DFT results

HSE06 ΔSCF on r2SCAN+rVV10 geometries gives an I atom (bonded to Si, and to Mg of the surface; one of 2 alike) of intact adsorbed SiH2I2 on bare MgO(100) (coverage 0.71 per nm²) (remark: its lab check passed, but had no case like this) a core-level I 3d5/2 binding energy (from the vacuum level of the adsorbate-free surface, calibrated to one measured line) of 623.83 eV.